DFT results

fluorine-containing Σ = 3 (112)[1-10] symmetrical tilt boundary in face-centred cubic Cu, areal solute density 1.6 atoms/nm² / RPBE (remark: the same calculation in r2SCAN missed its lab check) / segregation energy from its most stable site in bulk Cu (negative if bound) (most stable site): -0.39 eV